Calculations on an O atom (bonded to 1 In, 1 Ga and 1 Zn; 3.90 Å from the defect) at interstitial H (charge -1; as H on metal; nearest metals In at 1.8 Å, Ga at 2.1 Å, Ga at 2.6 Å, Ga at 2.8 Å and Ga at 2.8 Å) in a-InGaZnO4 cooled at a rate of 3 × 10¹² K/s with HSE06 on r²SCAN geometries (remark: such values missed their lab check; a learned potential made the glass; usually not the lowest form at this charge; includes a lasting rearrangement of the glass) yield a nuclear quadrupole coupling constant C_Q of ¹⁷O of 4.02 MHz.